First-principles data

Task: estimate the PBEsol result for a (101)-oriented surface of Mg2Pd3Zn [P4/mmm] (11.4 Å thick layer) (remark: doubtful).
Answer: near-Fermi-level density of states (DOS, window half-width ≈ 0.2 eV) 0.328 states/eV per atom

Q: What does r2SCAN give for a (110)-oriented surface of CaScAu4 [P4/mmm] (10.1 Å thick layer)?
A: The near-Fermi-level density of states (DOS, window half-width ≈ 0.2 eV) is 0.544 states/eV per atom.